First-principles data

We ran RPBE on PtHg₃Se₃Te [No. 123] and found that its cell volume per atom is 25.1 Å^3/atom.

When Zr2TiPdSi4 [Pm] (+4.5% uniaxial strain along [001], other dimensions held) is calculated with SCAN, the DOS within ~0.2 eV of EF is 0.388 states/eV per atom.

When cubic perovskite barium metatitanate (biaxial ε∥ = -3%, (001) plane) is calculated with DFT-PBEsol (remark: doubtful), the harmonic average of the effective mass of holes over crystal directions is 1.134 m_0.

When Sn₂SSe [No. 123] (uniaxially strained by -1.6% along [100]) is calculated with WC (remark: without LO-TO splitting), the highest Γ-point phonon frequency is 100 1/cm.

We ran rev-vdW-DF2 on SnMoS₄ [No. 187] (remark: doubtful: the gap is so narrow that the bands may be crossed or inverted) and found that its theoretical band gap is 0.07 eV.

We ran DFT-PBE on W₄Mo₃ [No. 42] and found that its DOS within ~0.2 eV of EF is 0.533 states/eV per atom.

We ran DFT (LDA) on TaSbO₅ [No. 107] and found that its theoretical lowest direct band-gap energy E_dir is 1.830 eV.

We ran MACE-MPA-0 (machine-learned potential) on VTiSi₂ [No. 11] (remark: without LO-TO splitting) and found that its highest Γ-point phonon frequency is 437 1/cm.